When BaNiF6 (R-3) is calculated with HSE, the calculated E_gap is 4.3 eV.
When Cs2Ag2F5 (P4/mmm) is calculated with r2SCAN+rVV10, the crystal density is 5.54 g/cm3, the E_compound − E_competing phases is 20 meV atom⁻¹, the cohesive energy is 3.46 eV per atom and the electronic density of states at the Fermi level N(EF) is 0.29 per eV per atom.
We ran r²SCAN on Na6Si2O6(O2) (P1) and found that its crystal density is 2.74 g/cm3, its E_compound − E_competing phases is 71 meV atom⁻¹ and its cohesive energy is 4.58 eV per atom.
When Sc2Co3Ni (R-3m) is calculated with r²SCAN, the average volume per atom is 14 Å3/atom.
When RbKBr (P3m1) is calculated with r2SCAN+rVV10, the calculated E_gap is 0.0 eV.
When MoMnCo4Ga2 (P4/mmm) is calculated with r²SCAN, the largest atom-resolved magnetic moment is 3.49 μ_B, the saturation magnetization is 0.00 T, the absolute value of the spin polarization at EF is 0.0 % and the energetic preference for ferromagnetism over the lowest-lying alternative ordering is -15.3 meV per magnetic atom.
We ran GGA-PBE on TmMg3 (P63/mmc) and found that its ΔHf is 0.0 eV per atom.
When Zr3N3I2Cl2 (P1) is calculated with r2SCAN+rVV10, the ΔHf is -1.8 eV per atom.
We ran r2SCAN+U on K2MnV2O7 (P-421m) and found that its crystal density is 2.82 g/cm3 and its E_compound − E_competing phases is -13 meV atom⁻¹.
We ran r2SCAN+rVV10 on Co7O12 (R3) and found that its ΔHf is -1.2 eV per atom.
We ran GGA-PBE on K2HgO2 (I4/mmm) (no spin) and found that its ΔHf is -1.1 eV per atom.
When Hg2SnF6 (R-3) is calculated with DD-r2SCANH with spin-orbit coupling, the excess of the smallest direct bandgap over the fundamental bandgap at the DD-r2SCANH level is 0.30 eV.